1. F₆MgPd in R3̄, No. 148: r2SCAN calculated direct band gap 2.45 eV
2. K2HgCl4·H2O in Pbam, (001) surface, ending in K2Cl2 over 2 H, from the bulk band edges: HSE06 conduction band minimum below the vacuum level 2.46 eV
3. thulium nickel borocarbide (TmNi₂B₂C) in I4/mmm, No. 139, (0 0 1) slab, TmC-terminated, with B beneath and, on the other side, B-terminated, with 2 Ni beneath: r2SCAN mean specific surface energy 2.11 J/m², mean tensile surface stress averaged over in-plane directions 0.5 N/m
4. Ba₄Nb₃O₁₂ in P6₃mc, No. 186, (0001) slab, Ba-terminated, with 3 O beneath: r2SCAN E_vac − E_F 5.17 eV
5. In₀.₂₅Ga₀.₇₅TaO₄ in P2/c, No. 13, statistically disordered mixed crystal: r2SCAN average first-neighbour Ga–O interatomic distance 2.00 Å, average first-neighbour In–O interatomic distance 2.14 Å
6. VNiP in Pnma, dilute Si solute: r2SCAN (remark: it replaces P) ΔH_sol at saturation -0.06 eV, relaxation volume ΔV_rel 1.1 Å³ per solute atom
7. MgSe₂Zn in Pna2₁, No. 33, Ni at the Mg position (NiMg): r²SCAN+rVV10 with HSE06 band edges (remark: further charges may be stable) 300 K emission peak width (FWHM) for capture of a VBM hole by the -1 charge state 0.26 eV
8. alpha-alumina in R3̄c, No. 167, complex formed by Zn at the Al position and Ga at the Al position (ZnAl–GaAl): r2SCAN (remark: some electrons of Ga_Al–Zn_Al(-3) may be the host's own) metastable charge-state transition level (2-/3-) referenced to the VBM 6.79 eV
9. Sc3MoO6 in R-3, (11-23) surface, ending in half a plane of O over half a plane of Mo, half a plane of O and O, from the bulk band edges: r²SCAN+U conduction band minimum below the vacuum level 2.07 eV
10. SnYb₂ in P6₃/mmc, No. 194, (112̄0) slab, SnYb2-terminated, with SnYb2 beneath: r2SCAN average surface stress (f_xx + f_yy)/2 (positive in tension) 1.0 N/m
11. monoclinic zirconia in P2₁/c, No. 14, complex formed by a F interstitial and Y at the Zr position (Fᵢ–Y_{Zr}): HSE06 (remark: Y_Zr–F_i(0) can rearrange into a lower defect; the host may rearrange around Y_Zr–F_i(0); Y_Zr–F_i can rearrange into a lower defect; the host may rearrange around Y_Zr(+1); F_i(+1) can rearrange into a lower defect; F_i can rearrange into a lower defect) pair binding energy for Fermi level at the host's own trapped hole's level (energy cost of separating the pair) 1.64 eV
12. wurtzite gallium nitride in P6₃mc, No. 186, complex formed by Zn at the Ga position and Mg at the Ga position (ZnGa–MgGa): HSE06 pair binding energy for Fermi energy at the valence band edge (energy cost of separating the pair) 0.26 eV, pair binding energy for Fermi energy at mid-gap (energy cost of separating the pair) -0.50 eV, pair binding energy for Fermi energy at the conduction band edge (energy cost of separating the pair) -0.50 eV, pair binding energy for neutral defects (energy cost of separating the pair) 0.26 eV